Computed values

A (112)-oriented surface of Ag3Sn [I4/mmm] (outermost layer Ag3Sn, subsurface Ag3Sn) was studied in DFT (r2SCAN), where its tensile surface stress averaged over directions equals 2.3 N/m.